Simulation summary

According to DD-r2SCANH, Y2Ga4ScAlN8 (Amm2) (-2% uniaxial strain along [001]) has a calculated band gap of 2.9 eV.

In experiments on CdS (β) at ambient pressure, the band gap is 2.5 eV (single crystal). At the HSE06 level, rock-salt CdS (Fm-3m) (at 7.5 GPa) shows a calculated band gap of 1.2 eV.

At the HISS level, Ba$_{3}$BiAs$_{4}$ (Immm) (uniaxial strain ∥ [001]: +0.75%) shows a calculated band gap of 0.0 eV.

At the MGGAC level, In5BP4Sb2 (Cm) shows a calculated band gap of 0.0 eV.

According to optPBE-vdW, C9H8BrNO (P-1) has a calculated band gap of 2.8 eV.

At the OFR2 level, V$_{3}$Cr$_{3}$Ge$_{2}$ (R32) shows a calculated band gap of 0.0 eV.

In experiments on Kr (solid, Fm-3m) at ambient pressure, the band gap is 11.6 eV (single crystal). At the HSE06+D3 level, Kr (Fm-3m) (at 4 GPa) shows a calculated band gap of 9.0 eV.

According to GFN1-xTB (tight binding), Pt$_{2}$S$_{3}$ (platinum sesquisulfide) (R-3m) (P = 4.5 GPa) has a calculated band gap of 0.0 eV.